4H-silicon carbide, B_{C}–F_{i}, energetically preferred configuration in each charge state | HSE06 (remark: not checked against measurements) | lowest principal value of the elastic dipole tensor for q = +1, EF = E_VBM (positive = expansive) 11.4 eV | middle principal elastic dipole moment at charge +1, Fermi level at VBM (sign convention: positive expands the crystal) 17.5 eV | elastic dipole tensor, max. principal value (q = +1, EF at VBM, > 0 for expansion) 29.8 eV
tetragonal P42/nmc HfO2 with Al substituting 12.5% of the cation sites and charge-compensating vacancies on 3.12% of the O sites, epitaxially strained to the (001) plane of the polar phase at -2% biaxial strain, in its own lowest-energy orientation, single Hf28Al4O62 SQS | LDA (remark: not checked against measurements; the tetragonal cell is distorted, and is tetragonal only on average) | shortest lattice parameter of the pseudocubic cell 4.838 angstrom | intermediate pseudocubic lattice constant 5.079 angstrom | longest edge of the pseudocubic cell 5.156 angstrom
3C-gallium phosphide, O_{P} center | HSE06 (remark: this method missed its lab check) | (0/+) thermodynamic transition level above the valence band edge 1.40 eV | (0/+) thermodynamic transition level below the conduction band edge 0.86 eV | (-/0) thermodynamic transition level above the valence band edge 1.67 eV | (-/0) thermodynamic transition level below the conduction band edge 0.59 eV; vs expt.: GaP (F-43m): defect level above the valence band 1.452 eV (for O, deep donor, O0/O+ transition, P site); GaP (zincblende, F-43m): defect level below the conduction band 0.896 eV (for O, donor)
amorphous In-Ga-Zn oxide (In:Ga:Zn = 2:1:1), H atom (neighbours Zn at 1.85 Å (which has 4 O), In at 2.07 Å (5 O), In at 2.24 Å (5 O); nearest O at 2.85 and 2.85 Å) at an O vacancy holding two H (charge +2; as one H on metal and a hydroxyl; the missing O was bonded to 2 In and 2 Zn; nearest metals Zn at 1.9 Å, In at 2.2 Å, In at 2.2 Å, Zn at 2.6 Å and Zn at 3.5 Å) | HSE06 on r2SCAN geometries (remark: such values missed their lab check, which had only other elements; a learned potential made the glass) | ²H QCC (C_Q) 0.030 MHz | EFG tensor asymmetry 0.80